DFT results

According to MACE-MPA-0 (machine-learned potential), the Sr-Pt-Ga compound SrPtGa3 (I4mm) (at 5 GPa) (remark: without LO-TO splitting) has a highest-frequency Γ mode without LO–TO splitting of 197 cm^-1.